Computed values

Compound  Space group  Functional  Result
hexagonal In2NiY6  P-62m  r2SCAN meta-GGA  size of the In NMR quadrupolar coupling CQ 330 MHz; highest zero-field quadrupole resonance frequency of the In nuclei 55.1 MHz
cubic AuAgPdMg  F-43m  r2SCAN meta-GGA  Pd 4d PDOS per atom integrated over occupied states 9.6; centroid of the occupied Pd 4d PDOS (EF = 0) -2.51 eV; Ag 4d PDOS per atom integrated over occupied states 9.9; centroid of the occupied Ag 4d PDOS (EF = 0) -4.77 eV; Au 5d PDOS per atom integrated over occupied states 9.8; centroid of the occupied Au 5d PDOS (EF = 0) -4.76 eV
orthorhombic ZrNiLa2S5  Cmc21  r2SCAN meta-GGA  formation energy -2.00 eV per atom
trigonal TcCuKCl6  P-31c  r2SCAN+rVV10 shifted to the HSE06 gap  refractive index at 589 nm (E ⊥ c) 1.06; refractive index at 589 nm for light polarized along c 1.90
orthorhombic RhAgO3  Pmma  HSE06 hybrid DFT  maximum absolute local magnetic moment on Rh (atomic-sphere integration) 0.51 Bohr magnetons; maximum absolute local magnetic moment on O (atomic-sphere integration) 0.37 Bohr magnetons; maximum absolute local magnetic moment on Ag (atomic-sphere integration) 0.26 Bohr magnetons
monoclinic C12H7N3OS  Cc  r2SCAN+rVV10  minimum C–H interatomic distance 1.08 Å; minimum C–N interatomic distance 1.16 Å; minimum C–O interatomic distance 1.21 Å; dNN(C–C) 1.39 Å; minimum C–S interatomic distance 1.73 Å
Cs2Te2O5  Pbca  r2SCAN shifted to the HSE06 gap  na(589 nm) 1.88; refractive index at 589 nm for light polarized along b 1.98; refractive index at 589 nm for light polarized along c 1.99
hexagonal Al5Sr2Ba  P63/mmc  r2SCAN meta-GGA  incompressibility 41 GPa